Computed values

## TlAuS2 (thallium gold sulfide) (C2/c, monoclinic)
r2SCAN+rVV10 results
magnetic moment per atom: 0.0 μB/atom

## LiAgFeF6 (lithium silver iron fluoride) (P4_2nm, tetragonal)
r2SCANh results
magnetic moment per atom: 0.4 μB/atom

## NiMo2O7 (nickel molybdenum oxide) (C2, monoclinic)
r2SCAN+U results
magnetic moment per atom: 0.0 μB/atom

## (C4H4N2)(C2Cl2) (Pmmm, orthorhombic)
r2SCAN+D4 results
magnetic moment per atom: 0.0 μB/atom

## CaRuRhZn3 (P6/mmm)
r2SCAN meta-GGA results
magnetic moment per atom: 0.0 μB/atom

## ZrBeSi (zirconium beryllium silicide) (P-6m2, hexagonal)
DFT (PBE) results
magnetic moment per atom: 0.0 μB/atom

## Cs3ICl2 (P4/mmm)
r2SCAN+rVV10 results
magnetic moment per atom: 0.0 μB/atom

## SrLa3Fe4O12 (strontium lanthanum iron oxide) (Pm, monoclinic)
r2SCAN+U results
magnetic moment per atom: 0.0 μB/atom

## BaBe4PdN4 (barium beryllium palladium nitride) (P4/mcc, tetragonal)
r2SCAN+rVV10 results
magnetic moment per atom: 0.0 μB/atom

## RbSrBr3 (rubidium strontium bromide) (Pnma, orthorhombic)
r2SCAN meta-GGA results
magnetic moment per atom: 0.0 μB/atom

## Cs3CoSe3 (cesium cobalt selenide) (P-1, triclinic)
r2SCAN+rVV10 results
magnetic moment per atom: 0.0 μB/atom

## MnV4O5 (manganese vanadium oxide) (P2_1/m, monoclinic)
r2SCAN+U results
magnetic moment per atom: 0.0 μB/atom

## CsCu3Se2 (cesium copper selenide) (R-3m, rhombohedral)
r2SCAN meta-GGA results
magnetic moment per atom: 0.0 μB/atom

## LiY2CuSe4 (R-3m)
r2SCAN meta-GGA results
magnetic moment per atom: 0.0 μB/atom

## FeO (iron oxide) (P4/nmm, tetragonal)
DFT (PBE) results
magnetic moment per atom: 0.0 μB/atom

## BaZnSi2Te6 (P1)
HSEsol results
magnetic moment per atom: 0.0 μB/atom

## Rb2SnTe3 (rubidium tin telluride) (C2/m, monoclinic)
r2SCAN meta-GGA results
magnetic moment per atom: 0.0 μB/atom

## CrCoPt2 intermetallic (P4/mmm, tetragonal)
DFT (PBE) results
magnetic moment per atom: 0.0 μB/atom

## Rb2HgPdCl6 (rubidium mercury palladium chloride) (I4/m, tetragonal)
r2SCAN+rVV10 results
magnetic moment per atom: 0.0 μB/atom

## RbCrO3F (Cc, monoclinic)
r2SCAN meta-GGA results
magnetic moment per atom: 0.0 μB/atom

## V4Zn2O (vanadium zinc oxide) (P4/mmm, tetragonal)
r2SCAN meta-GGA results
magnetic moment per atom: 0.0 μB/atom

## NO3Br (P21/m)
r2SCAN+D4 results
magnetic moment per atom: 0.0 μB/atom

## scheelite-type KIO4
HSE06 hybrid DFT results
magnetic moment per atom: 0.0 μB/atom

## CsBaCuC4 (cesium barium copper carbide) (R3m, rhombohedral)
r2SCAN meta-GGA results
magnetic moment per atom: 0.0 μB/atom